DFT results

With r2SCAN meta-GGA, we obtain for MoPtAu (Cmmm) (on the lattice of MoPdPt) a θ_D^el of 329.5 K.
Calculations on BeSnPSb (Cc, No. 9) (with the lattice vectors of BeSnPAs) with DFT (PBEsol) yield a θ_D^el of 329.9 K.
Calculations on CdLaAu₂Zn₂ (C2/m, No. 12) (with the lattice vectors of MgLaAu₂Zn₂) with DFT (PBEsol) yield a θ_D^el of 195.0 K.
Calculations on In₄B₃P₇ (Imm2, No. 44) with PET-MAD-S 1.6 (machine-learned potential) yield a θ_D^el of 435.1 K.
Calculations on Pb₂BO₃Br (P321, No. 150) with r2SCAN meta-GGA yield a θ_D^el of 187.7 K.
With DFT (PBEsol), we obtain for Zn₅Sc₃ (Cmmm, No. 65) a θ_D^el of 351.5 K.
With DFT (PBEsol), we obtain for Ba3O (Cmme) a θ_D^el of 109.7 K.
With HSE06 hybrid DFT, we obtain for MgCdSe2 (Amm2) (on the lattice of MgCdTe2) a θ_D^el of 175.8 K.
With r2SCAN meta-GGA, we obtain for InAl₄PSb₄ (I4̄, No. 82) (at p = 1 GPa) a θ_D^el of 301.4 K.
Calculations on KYS2 (R-3m) (on the lattice of KLaS2) with r2SCAN meta-GGA yield a θ_D^el of 307.5 K.
With PET-OMat-S (machine-learned potential), we obtain for Ga₄In₄P₅As₃ (Pmm2, No. 25) a θ_D^el of 305.0 K.
Calculations on SrIn2O4 (I4/mmm) with PBEsol+D3(BJ) yield a θ_D^el of 400.1 K.
With r2SCAN meta-GGA, we obtain for Pd₃Cu₃Sn₂ (Pmmm, No. 47) a θ_D^el of 255.7 K.
With DFT (PBEsol), we obtain for VFeCoNi (Pmmm, No. 47) (remark: doubtful) a θ_D^el of 588.0 K.
With r2SCAN meta-GGA, we obtain for La₃AuO₆ (P2/m, No. 10) a θ_D^el of 307.9 K.
With DFT (PBEsol), we obtain for K₂TiWN₄ (I4̄, No. 82) a θ_D^el of 322.5 K.
With r2SCAN meta-GGA, we obtain for Pd₂Cd (C2/m, No. 12) (with the lattice vectors of Pd₂In) a θ_D^el of 254.5 K.
With DFT (PBEsol), we obtain for MgBeZn₂S₄ (I4̄2m, No. 121) a θ_D^el of 403.6 K.
With DFT (PBEsol), we obtain for Ir₃Pd (Pmmn, No. 59) a θ_D^el of 334.0 K.
Calculations on Ba₂SrPbTe₄ (P2/m, No. 10) (with the lattice vectors of Ba₂SrCaTe₄) with DFT (PBEsol) yield a θ_D^el of 180.7 K.
Calculations on Lu₂ZnGe₂ (Immm, No. 71) (with the lattice vectors of Lu₂ZnSi₂) with r2SCAN meta-GGA yield a θ_D^el of 319.0 K.
Calculations on Cs2NiF5 (P4/mmm) with DFT (PBEsol) yield a θ_D^el of 223.1 K.
Calculations on Mg2GaBiO6 (R3) with DFT (PBEsol) yield a θ_D^el of 526.0 K.
Calculations on K₂InBiI₆ (R3, No. 146) with r2SCAN meta-GGA yield a θ_D^el of 94.21 K.